crystal & system & functional & on-site IFC of Ga (isotropic) [eV/Å²] \\
\hline
SeZn & Ga_Zn center, charge state +1 & DFT-PBEsol & 9.1 \\